Simulation summary

Zr$_3$O$_3$N$_2$ (Cmcm, orthorhombic) by r2SCAN => max. phonon frequency 785 cm^-1, zone-center wavenumber ν$_{LO}$ of the highest longitudinal mode 782 cm^-1, phonon band centre 375 cm^-1, Debye temp. (from avg. phonon frequency) 719 K, largest gap in the phonon spectrum 0 cm^-1, zero-point vibrational energy (ZPVE) 69.7 meV atom⁻¹
LaIrAs (I41md) by PBEsol + spin-orbit coupling => superconducting gap parameter Δ 0.70 meV, spread in the pairing gap Δ 35 %, London penetration length 94 nm, ξ 56 nm, electronic specific heat coefficient γ including electron-phonon enhancement 7.4 mJ/(K² mol of formula units), D(E$_F$) including both spins 0.57 per eV per atom
lanthanum zinc phosphide LaZn$_3$P$_3$ (P6$_3$/m, hexagonal) by r2SCAN (remark: has imaginary modes; without LO-TO splitting) => top zone-centre optical mode 346 cm^-1
TiGeVO$_6$ (P4$_2$nm, tetragonal) by r2SCAN+U (remark: without LO-TO splitting) => top zone-centre optical mode 825 cm^-1
Na3Mn2SbO6 (C2/m) by r2SCAN+U => root-mean-square displacement of Na along one axis at 0 K 0.062 angstrom, root-mean-square displacement of Mn along one axis at 0 K 0.043 angstrom, root-mean-square displacement of Sb along one axis at 0 K 0.030 angstrom, root-mean-square displacement of O along one axis at 0 K 0.055 angstrom
CoBO3 (R-3c), at 300 K by r2SCAN+U => lattice thermal conductivity along the a axis 73 W/m-K, lattice thermal conductivity along the b axis 73 W/m-K, κ$_{lat}$ (c axis) 66 W/m-K
barium platinum titanium oxide Ba$_4$PtTi$_2$O$_{10}$ (Cmce, orthorhombic), valence-band holes by r2SCAN + spin-orbit coupling (remark: The holes are so heavy that they may hop rather than move in bands, which the calculation assumes) => 300 K Seebeck coefficient when doped to 1e+18 carriers per cubic centimeter 719 μV K⁻¹, 300 K Seebeck coefficient when doped to 1e+19 carriers per cubic centimeter 520 μV K⁻¹, 300 K Seebeck coefficient when doped to 1e+20 carriers per cubic centimeter 323 μV K⁻¹, 300 K Seebeck coefficient when doped to 1e+21 carriers per cubic centimeter 129 μV K⁻¹
CuAlSeS (Cc, monoclinic), for T = 300 K by r2SCAN => median heat-carrier MFP 170 nm, κ-weighted median phonon speed 2.6 km/s, median relaxation time τ of the heat carriers 58 ps
NZP-type CsZr$_2$(PO$_4$)$_3$ by r2SCAN => 298 K rms displacement ⟨u_c²⟩^(1/2) of oxygen atoms 0.098 angstrom, root-mean-square displacement of oxygen perpendicular to the c axis at 298 K 0.109 angstrom
Nb-Ir-Sn compound NbIrSn (F$\bar{4}$3m, cubic), valence-band holes by HSE06 + spin-orbit coupling => (S²σ/τ)_max at T = 300 K 32 ×10¹⁰ W/(m K² s), (S²σ/τ)_max at T = 600 K 98 ×10¹⁰ W/(m K² s), (S²σ/τ)_max at T = 900 K 150 ×10¹⁰ W/(m K² s)
neodymium cobalt gallium selenide Nd$_3$CoGaSe$_7$ (P6$_3$, hexagonal) by r2SCAN (remark: 4f levels left out) => calculated min. direct gap 0.97 eV
CaSeO$_4$ (Cmce, orthorhombic), electron carriers by r2SCAN + spin-orbit coupling => 300 K Seebeck coefficient when doped to 1e+18 carriers per cubic centimeter -422 μV K⁻¹, 300 K Seebeck coefficient when doped to 1e+19 carriers per cubic centimeter -230 μV K⁻¹, 300 K Seebeck coefficient when doped to 1e+20 carriers per cubic centimeter -79 μV K⁻¹
lithium uranium oxide LiU$_3$O$_8$ (Amm2, orthorhombic) by r2SCAN+U => max. phonon frequency 796 cm^-1, zone-center wavenumber ν$_{LO}$ of the highest longitudinal mode 784 cm^-1, phonon band centre 303 cm^-1, Debye temp. (from avg. phonon frequency) 581 K, largest gap in the phonon spectrum 74 cm^-1, zero-point vibrational energy (ZPVE) 56.4 meV atom⁻¹
ZnInAlSe4 (I-4), holes by r2SCAN + spin-orbit coupling => maximum PF/τ at 300 K with a Seebeck coefficient of at least 100 μV/K in magnitude 14 ×10¹⁰ W/(m K² s)
Be$_2$SnGeAs$_4$ (I$\bar{4}$, tetragonal), for T = 300 K by r2SCAN => frequency below which phonons contribute 50% of κ$_L$ 52 cm^-1, frequency below which phonons contribute 90% of κ$_L$ 124 cm^-1
TaFeRuGa (F-43m) by r2SCAN => maximum longitudinal piezoelectric stress coefficient 0.36 C m⁻², largest longitudinal piezoelectric modulus d 1.3 pC/N, highest shear-mode piezoelectric charge coefficient 2.2 pC/N, magnitude of d$_h$ 0.0 pC/N, maximum g$_{33}$ over all directions 2.6 mV m/N, maximum k_t² 0.1 %
K2NaGaP2 (Ibam), at 300 K by r2SCAN+rVV10 => lattice thermal conductivity along the a axis 2.5 W/m-K, lattice thermal conductivity along the b axis 1.7 W/m-K, κ$_{lat}$ (c axis) 3.6 W/m-K
BaAg2TiS4 (I222), holes by HSE06 + spin-orbit coupling => (S²σ/τ)_max at T = 300 K 2.6 ×10¹⁰ W/(m K² s), (S²σ/τ)_max at T = 600 K 7.0 ×10¹⁰ W/(m K² s), (S²σ/τ)_max at T = 900 K 12 ×10¹⁰ W/(m K² s)
barium magnesium antimonide Ba$_3$Mg$_2$Sb$_4$ (C2/m, monoclinic) by r2SCAN+rVV10 (remark: may be too low, without LO-TO splitting) => max. phonon frequency 251 cm^-1
HgInAsSe (R3m), at 300 K by r2SCAN+rVV10 => lattice thermal conductivity along the a axis 1.8 W/m-K, lattice thermal conductivity along the b axis 1.8 W/m-K, κ$_{lat}$ (c axis) 1.0 W/m-K
zinc manganese gallium selenide ZnMnGa$_4$Se$_8$ (C2, monoclinic), for T = 600 K by r2SCAN+rVV10 => lattice thermal conductivity along the a axis 2.7 W/m-K, lattice thermal conductivity along the b axis 3.6 W/m-K, κ$_{lat}$ (c axis) 2.5 W/m-K
eta-Ta$_2$N$_3$ by HSE06 + spin-orbit coupling => undoped c-axis Seebeck coefficient at 300 K 12 μV K⁻¹, undoped c-axis Seebeck coefficient at 600 K 26 μV K⁻¹, undoped c-axis Seebeck coefficient at 900 K 44 μV K⁻¹
half-Heusler LuNiBi (F$\bar{4}$3m, cubic) by r2SCAN + spin-orbit coupling (remark: The undoped crystal's own electrons and holes change the coefficient by 10 μV/K or more up to 10¹⁹ per cm³ at 300 K, up to 10²⁰ at 600 K and up to 10²⁰ at 900 K, and the second set's often at heavier doping and lower temperature too. Those values, of which some even have their sign reversed, hang on the gap, and on giving electrons and holes the same relaxation time. HSE06 gives these bands a gap of 0.09 eV) => n$_i$(300 K) 2.3e+18 cm^-3, n$_i$(600 K) 2.2e+19 cm^-3, n$_i$(900 K) 6.1e+19 cm^-3
lanthanum aluminum germanide LaAlGe (I4$_1$md, tetragonal) by HSE06 + spin-orbit coupling => 300 K thermoelectric power (TEP) without doping -9 μV K⁻¹, 600 K thermoelectric power (TEP) without doping 4 μV K⁻¹, 900 K thermoelectric power (TEP) without doping 6 μV K⁻¹